Calculated properties

| Formula | Symmetry | Case | Theory | Remark | Result |
|---|---|---|---|---|---|
| GaN | - | (In_Ga–Li_Ga) defect complex, charge -2, Cs symmetry, local vibrational mode: the 9th highest of 9, in a phonon gap | DFT (r2SCAN) | - | polar angle θ of the displacement relative to c (defect Li) 7 degrees |
| silanol-terminated SiO2(101) in the α-cristobalite structure, αOH = 4.9 OH/nm² (single silanols only) | - | reaction O-Cr(C5H5)* + H2O → O-Cr(OH)* + CpH (co-reactant's ligand exchange; following O-H* + CrCp2 → O-Cr(C5H5)* + CpH; the grafted Cr is bonded to one O and one OH of the surface), 1.63 nm² simulation cell | transition-state theory on HSE06-D3(BJ)//r2SCAN+rVV10 | r2SCAN+rVV10 missed its lab check on barriers; a lower path may exist; the products lie above the transition state | log k (base 10, s⁻¹) referenced to the adsorbed state, T = 300 °C 3.7; log k (base 10, s⁻¹) referenced to the adsorbed state, T = 400 °C 4.9 |
| gaseous TaCl5(NCMe) | - | name: (acetonitrile)pentachlorotantalum | binary-encounter-Bethe (BEB) theory on G0W0 levels//ωB97X-D3(BJ) | not checked against measurements | 100 eV total electron ionisation (EI) cross-section 27.7 Å²; 200 eV total electron ionisation (EI) cross-section 21.4 Å²; 500 eV total electron ionisation (EI) cross-section 12.3 Å²; 1000 eV total electron ionisation (EI) cross-section 7.42 Å² |
| AlN | - | (Be_Al–Sc_Al) defect complex, charge 0, spin 1/2, about C1 symmetry, nucleus: Al with 4 N at 1.86 to 1.89 Å, 1.89 Å from the atom with the most spin | hybrid DFT (HSE06) | - | e²qQ/h of ²⁷Al 4.26 MHz; asymmetry parameter η 0.30; Voronoi atomic spin population ρ -0.001 electrons; site-projected net spin of s character (PAW sphere) -0.003 electrons; PAW-sphere p spin population of the atom -0.005 electrons; d-projected spin magnetization within the atom's PAW sphere 0.004 electrons |
| θ-Al2O3 | C2/m | C migration by the interstitial mechanism, path: the lowest for long-range travel along one line, charge -2 | DFT (r2SCAN) | not checked against measurements | lowest eigenvalue of the saddle-point elastic dipole tensor relative to the orientation-averaged ground state (positive for lattice expansion) -12.5 eV; middle principal value of the elastic dipole difference between the transition state and the orientational average of the ground state, positive for expansion -2.0 eV; max. principal value of the migration dipole tensor, transition state minus orientational average of the ground state (> 0 for expansion) 3.0 eV |
| otherwise H-passivated Ge(001)-(2×1) surface | - | band of the rock of GeH3 bonded to Ge (4 modes per cell) at the reacting site after the step Ge2H6(g) → GeH3* + GeH3* (at the two atoms of one dimer (bare Ge and bare Ge)), slab model with a cell area of 2.6 nm² | DFT-PBEsol | not checked against measurements; the product may have lower forms; rough, from few k-points | IR intensity per cell summed over both in-plane directions 74 km/mol |
| wurtzite Zn0.67Mg0.33O doped with 8.33% Ca on the cation sites | - | σ = 0, Zn28Mg16Ca4O48 SQS (one configuration), homogeneous P reversal, wurtzite → h-BN-like → inverted wurtzite | DFT-PBEsol | not checked against measurements | ΔEsw (switching barrier) 46.7 meV per formula unit; end-point energy difference of the switching path (final minus initial) at fixed dopant arrangement 0.0 meV per formula unit; switched charge density along c divided by two (Ps) 77.9 μC/cm² |
| cubic BAs | F-43m | point defect Ta_i, in the energetically most favorable arrangement on its migration route | hybrid DFT (HSE06) | a rival form or path lies close; not checked against measurements | Ω_rel at q = 0 23.1 Å^3 |